Simulation summary

With r2SCAN, we obtain for a neutral Pt-on-Cu antisite (next to 3 Au, 3 Cu and 6 Pt) in Pt3Au2Cu4 (C2/m) (36-atom cell) a density of states within about 0.4 eV of the Fermi level of 0.464 states/eV per atom.

With r2SCAN+D3(BJ)-ATM+SOC, we obtain for the (11-20) surface of AuCu5Sn6 (R-3) (7.2 Å film) (remark: doubtful: it includes the strain energy of another functional's geometry) a surface energy of 1.02 J/m².

With HSE06, we obtain for Ag substituting for Ti in ilmenite-type ZnTiO3 (R-3) (1 in 8) a net spin moment of the cell of 1 μB.

With PBEsol, we obtain for a (100) thin film of Fe2O3 (~10 Å thick) a net magnetic moment of 0.67 μB per atom.

Calculations on lutetium at the yttrium position (Lu(Y)) (14-fold site) in Mg3Y4Ir (P4/mmm) (1/16 substitution) with PET-OMAD-S (machine-learned potential) yield a substitution energy of 0.26 eV.

With r2SCAN+rVV10, we obtain for arsenic at the phosphorus position (As(P)) in Al5PSb4 (Cm) (1/5 substitution) a substitution energy of 0.08 eV.

With r2SCAN, we obtain for the (11-20) surface plane of Sr2AsCl (R-3m) (4.5 Å slab) an ionization potential of 3.62 eV.

Calculations on a neutral tantalum vacancy (V(Ta)) in Ta2NbRu (Fm-3m) (supercell of 32 atoms) with HSE06 yield a density of states within about 0.4 eV of the Fermi level of 0.598 states/eV per atom.